DFT results

Task: estimate the r²SCAN result for Co5PdS8 (F-43m).
Answer: mean Bader charge (Co) 0.79 e, mean Bader charge (Pd) 0.31 e and mean Bader charge (S) -0.53 e

Q: What does r²SCAN give for Ba₃Zn₂Ge₂ (C2/m)?
A: The mean Bader charge (Ba) is 1.17 e, the mean Bader charge (Zn) is -0.48 e and the mean Bader charge (Ge) is -1.27 e.

Q: What does r²SCAN give for YCuAu (Cmcm)?
A: The mean Bader charge (Y) is 1.75 e, the mean Bader charge (Cu) is -0.76 e and the mean Bader charge (Au) is -0.99 e.

Q: What does r²SCAN give for Ba₂MgPt₃Sn₄ (P4̄m2)?
A: The mean Bader charge (Ba) is 1.27 e, the mean Bader charge (Mg) is 1.47 e, the mean Bader charge (Pt) is -1.34 e and the mean Bader charge (Sn) is 0.00 e.

Task: estimate the r²SCAN result for Zr₃Ru₄Sb (R3̄m).
Answer: mean Bader charge (Zr) 1.59 e, mean Bader charge (Ru) -1.18 e and mean Bader charge (Sb) -0.06 e

Task: estimate the r2SCAN+rVV10 result for senarmontite (Sb₂O₃).
Answer: mean Bader charge (Sb) 1.97 e and mean Bader charge (O) -1.31 e

Task: estimate the r2SCAN+rVV10 result for NiAu2(CN)8·8H2O (P-1).
Answer: mean Bader charge (Ni) 1.41 e, mean Bader charge (Au) 0.88 e, mean Bader charge (C) 0.93 e, mean Bader charge (O) -1.25 e, mean Bader charge (N) -1.35 e and mean Bader charge (H) 0.64 e

Task: estimate the r²SCAN result for Cu₂Ag₇ (I4/mmm).
Answer: mean Bader charge (Cu) 0.12 e and mean Bader charge (Ag) -0.03 e

Q: What does r2SCAN+U give for W₂O₂(PO₄)(P₂O₇) (P1̄)?
A: The mean Bader charge (W) is 3.07 e, the mean Bader charge (P) is 3.91 e and the mean Bader charge (O) is -1.38 e.

Task: estimate the r²SCAN result for AgMg₂Nb₂O₈ (P1̄).
Answer: mean Bader charge (Ag) 1.15 e, mean Bader charge (Mg) 1.76 e, mean Bader charge (Nb) 2.83 e and mean Bader charge (O) -1.29 e

Q: What does r2SCAN+rVV10 give for Na2PaSnSe4 (P2/m)?
A: The mean Bader charge (Na) is 0.86 e, the mean Bader charge (Pa) is 2.06 e, the mean Bader charge (Sn) is 0.97 e and the mean Bader charge (Se) is -1.19 e.

Q: What does r2SCAN+rVV10 give for Sn(SCN)F (Pnma)?
A: The mean Bader charge (Sn) is 1.51 e, the mean Bader charge (C) is 0.55 e, the mean Bader charge (N) is -1.46 e, the mean Bader charge (S) is 0.20 e and the mean Bader charge (F) is -0.80 e.

Task: estimate the r2SCAN+U result for Co₃NbO₈ (Cc).
Answer: mean Bader charge (Co) 1.63 e, mean Bader charge (Nb) 2.87 e and mean Bader charge (O) -0.97 e

Q: What does r²SCAN give for RbK2CuF6 (P21/c)?
A: The mean Bader charge (Rb) is 0.91 e, the mean Bader charge (K) is 0.90 e, the mean Bader charge (Cu) is 1.75 e and the mean Bader charge (F) is -0.74 e.

Task: estimate the r²SCAN result for La₃NiInS₇ (P6₃).
Answer: mean Bader charge (La) 1.96 e, mean Bader charge (Ni) 0.83 e, mean Bader charge (In) 1.32 e and mean Bader charge (S) -1.15 e

Task: estimate the r²SCAN result for ZrGa (Cmcm).
Answer: mean Bader charge (Zr) 1.36 e and mean Bader charge (Ga) -1.36 e

Q: What does r²SCAN give for Y5ZrAs6 (C2/m)?
A: The mean Bader charge (Y) is 1.80 e, the mean Bader charge (Zr) is 1.82 e and the mean Bader charge (As) is -1.80 e.

Task: estimate the r2SCAN+rVV10 result for C₁₈H₁₂F₄N₂S₂ (P2₁/c).
Answer: mean Bader charge (C) 0.20 e, mean Bader charge (H) 0.08 e, mean Bader charge (N) -1.22 e, mean Bader charge (S) 0.27 e and mean Bader charge (F) -0.68 e

Q: What does r²SCAN give for Ba₂NbMoN₅ (Cmc2₁)?
A: The mean Bader charge (Ba) is 1.48 e, the mean Bader charge (Nb) is 2.26 e, the mean Bader charge (Mo) is 2.14 e and the mean Bader charge (N) is -1.47 e.

Q: What does r2SCAN+rVV10 give for RbHgBrF₂ (P2₁/m)?
A: The mean Bader charge (Rb) is 0.88 e, the mean Bader charge (Hg) is 1.08 e, the mean Bader charge (Br) is -0.45 e and the mean Bader charge (F) is -0.75 e.

Task: estimate the r2SCAN+U result for MgZn₂Mn₃O₈ (P1).
Answer: mean Bader charge (Mg) 1.75 e, mean Bader charge (Zn) 1.33 e, mean Bader charge (Mn) 1.87 e and mean Bader charge (O) -1.25 e

Q: What does r2SCAN+rVV10 give for C₃₂H₃₀Si₂ (P1̄)?
A: The mean Bader charge (Si) is 2.96 e, the mean Bader charge (C) is -0.22 e and the mean Bader charge (H) is 0.03 e.

Q: What does r²SCAN give for MgPd₃Au₃ (P6₃/m)?
A: The mean Bader charge (Mg) is 1.62 e, the mean Bader charge (Pd) is -0.30 e and the mean Bader charge (Au) is -0.24 e.

Q: What does r²SCAN give for Na3AlCr2Se6 (C2/m)?
A: The mean Bader charge (Na) is 0.85 e, the mean Bader charge (Al) is 2.23 e, the mean Bader charge (Cr) is 1.30 e and the mean Bader charge (Se) is -1.23 e.

Task: estimate the r2SCAN+U result for AgMoF₆ (P1̄).
Answer: mean Bader charge (Ag) 0.89 e, mean Bader charge (Mo) 2.98 e and mean Bader charge (F) -0.65 e

Q: What does r2SCAN+U give for Sr3Cr2O6 (I4/mmm)?
A: The mean Bader charge (Sr) is 1.58 e, the mean Bader charge (Cr) is 1.75 e and the mean Bader charge (O) is -1.38 e.

Q: What does r²SCAN give for ScFe₂Ga (Pmma)?
A: The mean Bader charge (Sc) is 1.51 e, the mean Bader charge (Fe) is -0.36 e and the mean Bader charge (Ga) is -0.79 e.

Q: What does r²SCAN give for HfTi₂N₃ (Immm)?
A: The mean Bader charge (Hf) is 2.16 e, the mean Bader charge (Ti) is 1.78 e and the mean Bader charge (N) is -1.91 e.

Task: estimate the r²SCAN result for Mg4Rh2Bi5 (P2/m).
Answer: mean Bader charge (Mg) 1.55 e, mean Bader charge (Rh) -1.89 e and mean Bader charge (Bi) -0.48 e

Task: estimate the r²SCAN result for La₃Mg₇Sn₄ (C2/m).
Answer: mean Bader charge (La) 1.25 e, mean Bader charge (Mg) 1.01 e and mean Bader charge (Sn) -2.70 e

Task: estimate the r²SCAN result for Sc₄Co₂Ag (R3̄m).
Answer: mean Bader charge (Sc) 1.37 e, mean Bader charge (Co) -2.02 e and mean Bader charge (Ag) -1.44 e

Task: estimate the r²SCAN result for MgPd₂As (Cmcm).
Answer: mean Bader charge (Mg) 1.62 e, mean Bader charge (Pd) -0.67 e and mean Bader charge (As) -0.28 e